Calculated properties

Q: What does r²SCAN+rVV10 give for initially bare GaAs(110), after adsorbing 13.3 H per nm² (1.35 nm² cell) (remark: a rebuilt layer, which a real surface needn't reach; from a provisional projection)?
A: The mean H-Ga ICOHP for added hydrogen bonded to 1 Ga is -5.79 eV and the average covalent bond order ICOBI between H and Ga for newly added H bonded to 1 Ga is 0.91.